Calculated properties

According to DFT-r2SCAN, neutral interstitial H (H_i) in ZnAl4O7 (space group C2/c) (48-atom supercell, elemental reference states) has a formation energy of 2.88 eV. According to DFT-r2SCAN, a neutral Mg vacancy (VMg) (next to 3 S and 1 Se) in ordered Mg0.5Cd0.5S0.75Se0.25 (space group R3m) (32-atom supercell, elemental reference states) has a formation energy of 5.89 eV. According to DFT-r2SCAN, a neutral As-on-P antisite (AsP) in ordered AlP0.5As0.5 (space group P-4m2) (32-atom supercell, elemental reference states) has a formation energy of 0.22 eV. At the rev-vdW-DF2 level, neutral interstitial O (O_i) in Ru3PtNi3Ge4 (space group P3m1) (33-atom supercell, elemental reference states) (remark: doubtful: it includes the strain energy of another functional's geometry) shows a formation energy of -2.05 eV.